First-principles data

* clean Mo(110) surface, reaction [C2H5S]* + Mo(CO)6 → [C2H5S]Mo(CO)5* + CO at a full inhibitor layer of ethanethiol (bound by EtSH → C2H5S* + ½ H2; 5.9 per nm²), less one molecule per cell,, slab cell with a surface area of 1.54 nm²: optB88-vdW//r2SCAN+rVV10 (remark: not checked against measurements; the separated products may be too high) reaction energy to the fully separated products, referenced to the separated reactants -0.12 eV
* the reaction CH3* → CH2* + H* on Ru(10-11): optB88-vdW//rev-vdW-DF2 (remark: not checked against measurements) energy of reaction with all species adsorbed separately -0.21 eV